First-principles data

When InSiAs (Imm2) is calculated with r2SCAN+rVV10, the E_form is -0.15 eV per atom. When BaSrMg2Sn2 (P-3m1, #164) is calculated with DFT (r2SCAN), the E_form is -0.63 eV per atom. We ran DFT (r2SCAN) on Mg2FeCoGe2 (Ibam, #72) and found that its E_form is -0.17 eV per atom. When Sc4MgCuGa2 (R-3m, #166) is calculated with DFT (r2SCAN), the E_form is -0.45 eV per atom. We ran r2SCAN+rVV10 on Ca2SnSe4 (Cmmm) and found that its E_form is -1.47 eV per atom. We ran DFT (r2SCAN) on Sc2ZrNiCu2Al3 (Amm2, #38) and found that its E_form is -0.55 eV per atom. We ran DFT (r2SCAN) on Rh9Ir2Zn (P4/mmm, #123) and found that its E_form is -0.06 eV per atom. When EuZrSi3O9 (P-6c2, #188) is calculated with DFT (r2SCAN), the E_form is -3.25 eV per atom. When C26H30N4S4 (P-1, #2) is calculated with r2SCAN+rVV10, the E_form is -0.06 eV per atom. We ran r2SCAN+U on Rb2CuCl4·2H2O (P4_2/mnm, #136) and found that its E_form is -1.38 eV per atom. When Cs2BaCeO4 (P2/m, #10) is calculated with DFT (r2SCAN), the E_form is -2.58 eV per atom. We ran r2SCAN+rVV10 on C12H16O2 (P-1, #2) and found that its E_form is -0.19 eV per atom. When scheelite-type YAsO4 is calculated with DFT (r2SCAN), the E_form is -2.61 eV per atom. When LiTl2RuCl6 (P-3m1, #164) is calculated with r2SCAN+rVV10, the E_form is -1.27 eV per atom. When C12H12F5NO4Ti (P-1, #2) is calculated with r2SCAN+rVV10, the E_form is -0.69 eV per atom. When CsPu2F8 (C2/m) is calculated with r2SCAN+U, the E_form is -3.90 eV per atom. We ran DFT (r2SCAN) on K3SeF7 (P4/mbm) and found that its E_form is -2.46 eV per atom. When NaAu3TiSe4 (P-43m, #215) is calculated with r2SCAN+rVV10, the E_form is -0.57 eV per atom. When MgTiCo2 (Fm-3m, #225) is calculated with DFT (r2SCAN), the E_form is -0.12 eV per atom. We ran DFT (r2SCAN) on Mg8Ir2Au (C2/m, #12) and found that its E_form is -0.36 eV per atom. We ran DFT (r2SCAN) on Ti2PdSi2 (C2/m) and found that its E_form is -0.76 eV per atom. We ran DFT (r2SCAN) on La6Ir2Pt (P-31m, #162) and found that its E_form is -0.73 eV per atom. We ran DFT (r2SCAN) on Sr3Cu2Au4 (C2/m, #12) and found that its E_form is -0.60 eV per atom. When Ba2BiZrO6 (P-1, #2) is calculated with DFT (r2SCAN), the E_form is -2.74 eV per atom.